- cleavage of the Si–N bond of the silicon nitride cluster model SiF3-NHSiH3 by H3PO4 in aqueous solution, 1 explicit waters beyond the reactants, c(etchant) = 1 mol/L, associative: ωB97M-V/C-PCM//B3LYP-D4 (remark: this method missed its lab check; the change with temperature is unreliable; ωB97M-V's Si-N barriers are far below those from measured etch rates) log10 of the pseudo-first-order Eyring rate constant per bond in s⁻¹ at 80 °C and 1 mol/L etchant 6.3, log10 of the pseudo-first-order Eyring rate constant per bond in s⁻¹ at 160 °C and 1 mol/L etchant 6.4